{"compound": "oxygen vacancy in amorphous indium–zinc oxide (In:Zn atomic ratio 1:5)", "system": "sample #6, 150 atoms", "method": "DD-PBE0", "remark": "a learned potential made the glass; not checked against measurements; corrected for the glass's own relaxation", "trap depth below E_C of the (+2/0) level, with the energetically preferred site taken for each charge [eV]": 0.06}